compound & symmetry & method & result \\
\hline
monoclinic SnAg2NaF8 & P2/m, monoclinic & HSE06 & calculated band gap 1.2 eV \\
orthorhombic ordered Mg0.25Cd0.75O & Cmmm, orthorhombic & r2SCAN & distance to the next valence band 0.01 eV \\
CsRb(BF4)2 & R-3m & r2SCAN & electron mass (in the ab plane) 0.59 m_e; electron mass (along c) 0.55 m_e \\
cubic RuNiSr2O6 & Fm-3m, cubic & r²SCAN+U & mean Bader basin volume (Sr) 15.7 Å³; mean Bader basin volume (Ni) 7.9 Å³; mean Bader basin volume (Ru) 8.9 Å³; mean Bader basin volume (O) 12.0 Å³ \\
orthorhombic FeSeS & Pmn2_1, orthorhombic & r2SCAN & gap slope with pressure 6.4 meV/GPa; calculated gap slope with log volume -0.88 eV; calculated least direct gap slope with log volume -1.99 eV; hydrostatic bulk modulus 138 GPa \\
tetragonal AuPdCa2 & P4/mmm, tetragonal & r2SCAN & shear modulus 24.9 GPa; Young's modulus 65.3 GPa; Poisson ratio 0.31; density 7.07 g/cm³; hydrostatic bulk modulus 57.8 GPa; universal anisotropy index 0.01 \\
UCdBi2 & P4/mmm & r²SCAN+rVV10 & wavelength (dip in reflectance) 440 nm; reflectance (dip in reflectance) 49 % \\
tetragonal AgPd3Sr2Ge4 & P-4m2, tetragonal & r2SCAN & states at the Fermi level per eV per atom of its element (Sr 4d) 0.43; states at the Fermi level per eV per atom of its element (Pd 4d) 0.28; states at the Fermi level per eV per atom of its element (Ag 4d) 0.11; states at the Fermi level per eV per atom of its element (Ge 4s) 0.055; states at the Fermi level per eV per atom of its element (Ge 4p) 0.56 \\
tetragonal Sc2Ba2Si2O & I4/mmm, tetragonal & r²SCAN+rVV10 & wavelength (dip in reflectance) 450 nm; reflectance (dip in reflectance) 35 % \\
orthorhombic Al2Ni3 & Fdd2, orthorhombic & r2SCAN & absorption of a small sphere in water (400 to 700 nm) 19 μm²/μm³; absorption of a small sphere in water (700 to 1350 nm) 6.3 μm²/μm³ \\
monoclinic ordered Sc3SiSe0.5S1.5 & C2/m, monoclinic & r2SCAN & states at the Fermi level per eV per atom of its element (Sc 3d) 0.49; states at the Fermi level per eV per atom of its element (Si 3p) 0.11; states at the Fermi level per eV per atom of its element (Se 4p) 0.064; states at the Fermi level per eV per atom of its element (S 3p) 0.048 \\
orthorhombic AlMnTlF6 & Imma, orthorhombic & r²SCAN+U & field gradient Vzz (Al) 1.29 ×10²¹ V/m²; field gradient's asymmetry (Al) 0.01; quadrupole coupling size (Al) 4.57 MHz; highest NQR line (Al) 1.37 MHz \\